Simulation summary

With r²SCAN, we obtain for Co4RuNi [P-6m2] a C13 of 134.2 GPa, a C33 of 392.4 GPa, a C44 of 97.99 GPa, a maximum site-projected spin moment of 1.940 μ_B, a Voigt-Reuss-Hill Poisson ratio ν_VRH of 0.317 and a longitudinal sound speed in the polycrystalline material of 6.094 km s⁻¹.
With PBEsol, we obtain for ordered Cs1.5Rb0.5Se [P-4m2] a C13 of 9.20 GPa, a C33 of 23.80 GPa, a C44 of 4.66 GPa, a Voigt-Reuss-Hill Poisson ratio ν_VRH of 0.324, a longitudinal sound speed in the polycrystalline material of 2.366 km s⁻¹ and a shear sound speed (polycrystalline) of 1.206 km s⁻¹.
Calculations on Pu5Si3 [I4/mcm] with PBEsol yield a C13 of 34.51 GPa, a C33 of 118.9 GPa, a C44 of 2.27 GPa, a maximum site-projected spin moment of 4.920 μ_B and a Voigt-Reuss-Hill Poisson ratio ν_VRH of 0.401.
Calculations on ZnCdSi2As4 [I-4] with PBEsol+D3 yield a C13 of 64.21 GPa, a C33 of 103.3 GPa, a C44 of 48.62 GPa, a Voigt-Reuss-Hill Poisson ratio ν_VRH of 0.302, a longitudinal sound speed in the polycrystalline material of 5.080 km s⁻¹ and a shear sound speed (polycrystalline) of 2.703 km s⁻¹.
With LDA, we obtain for LaMnAl6 [P4/mmm] a C13 of 64.12 GPa, a C33 of 130.4 GPa, a C44 of 47.35 GPa, a maximum site-projected spin moment of 1.927 μ_B, a MAE (positive for easy axis) of -0.001 meV/atom and a magneto-crystalline anisotropy energy (MAE) per volume (positive values favour an easy axis) of -0.011 MJ/m³.
With PBEsol, we obtain for NbCu2 [I4/mmm] (on the lattice of MoCu2) a C13 of 186.0 GPa, a C33 of 283.4 GPa, a C44 of 130.3 GPa, a Voigt-Reuss-Hill Poisson ratio ν_VRH of 0.354, a longitudinal sound speed in the polycrystalline material of 5.788 km s⁻¹ and a shear sound speed (polycrystalline) of 2.751 km s⁻¹.
With PBEsol, we obtain for Sr2MgSe3 [P-3m1] a C13 of 34.33 GPa, a C33 of 86.04 GPa, a C44 of 35.45 GPa, a Voigt-Reuss-Hill Poisson ratio ν_VRH of 0.264, a longitudinal sound speed in the polycrystalline material of 4.402 km s⁻¹ and a shear sound speed (polycrystalline) of 2.494 km s⁻¹.
Calculations on ordered Mg0.5Cd0.5Se [P-4m2] with r²SCAN yield a C13 of 44.95 GPa, a C33 of 61.90 GPa, a C44 of 24.22 GPa, a Voigt-Reuss-Hill Poisson ratio ν_VRH of 0.355, a longitudinal sound speed in the polycrystalline material of 4.053 km s⁻¹ and a shear sound speed (polycrystalline) of 1.923 km s⁻¹.
Calculations on gamma-molybdenum monocarbide [P-6m2] with PBEsol yield a C13 of 179.3 GPa, a C33 of 895.9 GPa, a C44 of 275.3 GPa, a Voigt-Reuss-Hill Poisson ratio ν_VRH of 0.221, a longitudinal sound speed in the polycrystalline material of 8.995 km s⁻¹ and a shear sound speed (polycrystalline) of 5.380 km s⁻¹. When MoC (hexagonal) is measured, the Poisson's ratio is 0.204.
With PBEsol, we obtain for TiWCo9Cu [R3m] a C13 of 145.4 GPa, a C33 of 428.4 GPa, a C44 of 91.11 GPa, a maximum site-projected spin moment of 1.351 μ_B, a Voigt-Reuss-Hill Poisson ratio ν_VRH of 0.315 and a longitudinal sound speed in the polycrystalline material of 6.061 km s⁻¹.
Calculations on Ni2FeGaN [P4/mmm] with HSE06 yield a C13 of 81.60 GPa, a C33 of 349.2 GPa, a C44 of 61.79 GPa, a maximum site-projected spin moment of 2.756 μ_B, a Voigt-Reuss-Hill Poisson ratio ν_VRH of 0.290 and a longitudinal sound speed in the polycrystalline material of 5.865 km s⁻¹.
Calculations on Ta2W2Co [I4/mmm] (on the lattice of Ta2W2Ru) with r²SCAN yield a C13 of 155.5 GPa, a C33 of 327.1 GPa, a C44 of 102.7 GPa, a maximum site-projected spin moment of 1.729 μ_B, a Voigt-Reuss-Hill Poisson ratio ν_VRH of 0.307 and a longitudinal sound speed in the polycrystalline material of 4.702 km s⁻¹.